Computed values

Q: What does r2SCAN give for MgPt2Ru2IrO12 (space group Cmmm)?
A: The calculated density is 8.69 g/cm³, the decomposition energy (negative if stable) is 23 meV atom⁻¹, the cohesive energy (E_coh) is 4.83 eV/atom and the N(EF) is 0.36 per eV per atom.

Task: estimate the r2SCAN result for CoIr4 (space group I4/m).
Answer: calculated density 20.15 g/cm³, decomposition energy (negative if stable) 6 meV atom⁻¹, cohesive energy (E_coh) 6.64 eV/atom and N(EF) 0.77 per eV per atom

Task: estimate the HSE06 result for Ga2ZrSe4 (space group P-6m2).
Answer: calculated density 4.83 g/cm³ and decomposition energy (negative if stable) 144 meV atom⁻¹

Task: estimate the r2SCAN result for ordered V2W0.5Mo1.5O11 (space group Cc).
Answer: calculated density 4.35 g/cm³

Task: estimate the r2SCAN result for Ac2ScGaO6 (space group R-3).
Answer: calculated density 8.44 g/cm³, decomposition energy (negative if stable) -2 meV atom⁻¹ and cohesive energy (E_coh) 6.47 eV/atom

Task: estimate the r2SCAN result for Ni5Ir2Zn (space group P4/mmm).
Answer: calculated density 12.94 g/cm³, decomposition energy (negative if stable) 65 meV atom⁻¹, cohesive energy (E_coh) 4.88 eV/atom and N(EF) 1.12 per eV per atom

Q: What does r2SCAN give for NaTa3N4 (space group Pnnm) (nonmagnetic calculation)?
A: The calculated density is 12.23 g/cm³, the cohesive energy (E_coh) is 6.72 eV/atom and the N(EF) is 0.06 per eV per atom.

Q: What does r2SCAN+rVV10 give for CsLa2PS2 (space group P6_3/mmc)?
A: The calculated density is 4.56 g/cm³, the decomposition energy (negative if stable) is 3 meV atom⁻¹ and the cohesive energy (E_coh) is 5.22 eV/atom.